Hf2Ir2CoNiAl2 (P-4m2), +2% uniaxial strain along [100] / SevenNet-l3i5 (machine-learned potential) / E_strain: -1.663 meV/atom / uniaxial normal stress (compression negative): -0.068 GPa
Ag1 Au1 Mo16 (C2/m), [100] axis strained uniaxially by -1.6% / EAM (force field) / E_strain: 3.620 meV/atom / uniaxial normal stress (compression negative): -4.554 GPa
L12 FePd3 (Pm-3m), -1.6% uniaxial strain along [110] / PET-OMat-S (machine-learned potential) / E_strain: 2.245 meV/atom / uniaxial normal stress (compression negative): -3.145 GPa
C1 Hf1 Ru3 (Pm-3m), biaxial ε∥ = -0.8%, (110) plane / SevenNet-l3i5 (machine-learned potential) / E_strain: 1.757 meV/atom / mean biaxial stress (tension positive): -2.588 GPa
WTiIr2O8 (Cmm2), -0.5% biaxial strain in the (100) plane / r2SCAN / E_strain: 1.111 meV/atom / mean biaxial stress (tension positive): -2.912 GPa
Bi1 O2 Se1 Y1 (Cmcm), biaxial ε∥ = -1.2%, (100) plane / PET-OMAD-S (machine-learned potential) / E_strain: 2.862 meV/atom / mean biaxial stress (tension positive): -2.183 GPa
Hf3 Mn1 Pd12 (P4/mmm), [001], [110] shear strain component = +1.5% / MACE-MPA-0 (machine-learned potential) / E_strain: 1.165 meV/atom / tangential stress: 1.552 GPa
Hf3 N4 Zr2 (C2/m), biaxial ε∥ = -1.2%, (001) plane / MACE-MPA-0 (machine-learned potential) / E_strain: 5.149 meV/atom / mean biaxial stress (tension positive): -5.320 GPa